DFT results

We ran rev-vdW-DF2//r2SCAN+rVV10 on WCl5 adsorbed on fluorinated bixbyite In2O3(111), with 3.4 bridging F per nm² (coverage 0.56 per nm², intact) (remark: not checked against measurements; partly dissociated, with a bond stretched by over 18%; the gap nearly closes, so it's sensitive to the cell and method; a bond of the surface opens) and found that its adsorption energy (negative if bound) is -2.76 eV.